DFT results

compound; symmetry; case; functional; formation energy [eV/atom]
GaAlSb2; P-4m2; -; r²SCAN; -0.25
BaHfSeS2; Pnma; -; r²SCAN; -2.07
Bi2 C6 In3 Ta1 Zr6; Pm, monoclinic; -; r2SCAN+rVV10; -0.75
Ru1 V2; I4/mmm, tetragonal; -; r²SCAN; -0.38
MgPtAl2O6; R3; -; r²SCAN; -2.42
Al1 Mn2 Te4; Pnma, orthorhombic; -; r²SCAN; -0.51
Al1 Co8 Ga3 Ta4; Pm3̄m, cubic; -; r²SCAN; -0.40
H2 Mg3 Mo2 N8 W2; P3̄m1, trigonal; -; r2SCAN+rVV10; -0.97
B1 Se1; Cmc2₁, orthorhombic; -; r2SCAN+D4; -0.24
Ba2 Cu4 Ni1 Sr3; Cmcm, orthorhombic; -; r²SCAN; 0.01
Al3 C13 S7 Zn1 Zr16; P3m1, trigonal; spin-restricted; r²SCAN; -1.12
K1 Te2 Zr6; I4/mmm, tetragonal; -; r2SCAN+rVV10; -0.53
tetragonal LaVO₄; I4₁/amd, tetragonal; -; PBE0; -3.19
MgNiTi2O6; R3; -; r2SCAN+U; -2.87
B4 Cs3 In2 N4; P3m1, trigonal; -; r2SCAN+rVV10; -0.90
B3 Ba5 N6; Im3̄m, cubic; -; r2SCAN+rVV10; -1.16
Y2Mg2Ni; I4/mmm; -; LDA; -0.21
Ag1 Ga11 O17; Cmcm, orthorhombic; -; r²SCAN; -1.95
Ag1 As4 C12 F31 N12; P1, triclinic; -; HSE06+D3; -1.22
Co4 Pt1; I4/m, tetragonal; -; r²SCAN; -0.04
Lu3Au3Sb4; I-43d; -; PBEsol; -0.75
KSr4Ti2Ta6Ru16Sn8; I4/mmm; -; r2SCAN+rVV10; -0.48
Cl2 S2 Ta1; C2/m, monoclinic; -; r²SCAN; -1.19
Ag1 Al1 P2 S6; C2, monoclinic; -; r2SCAN+rVV10; -0.54